First-principles data

We ran transition-state theory on r2SCAN+rVV10 on the reaction C2H5S2* → C2H4 + HS* + S* at a full inhibitor layer of 1,2-ethanedithiol (bound by ethanedithiol → C2H5S2* + ½ H2; 3.2 per nm²) on bare Ru(0001) (1.57 nm² cell) (remark: this method missed its lab check on layers' densities and losses; with estimated vibrations) and found that its Arrhenius activation energy of the forward reaction (250 °C) is 0.26 eV, its log10 of the prefactor of the forward reaction in s⁻¹ (250 °C) is 13.9, its log10 of the rate constant of the forward reaction in s⁻¹ (250 °C) is 11.4 and its log10 of the forward rate per site in s⁻¹, ignoring the reverse reaction (250 °C) is 11.4.
We ran transition-state theory on optB88-vdW//r2SCAN+rVV10 on the reaction C6H15O3Si* → C6H14O3Si + H* at a full inhibitor layer of trimethoxy(propyl)silane (bound by Si(nPr)(OMe)3 → SiC6H15O3* + ½ H2; 1.8 per nm²) on bare Pt(111) (1.67 nm² cell) (remark: r2SCAN+rVV10 missed its lab check on layers' densities and losses) and found that its Arrhenius activation energy of the forward reaction (250 °C) is 0.68 eV, its log10 of the rate constant of the forward reaction in s⁻¹ (250 °C) is 7.3, its log10 of the reverse rate constant in s⁻¹ (250 °C) is 9.9, its Arrhenius activation energy of desorption of the gaseous product (250 °C) is 1.49 eV and its log10 of the rate constant of desorption of the gaseous product in s⁻¹ (250 °C) is 6.1.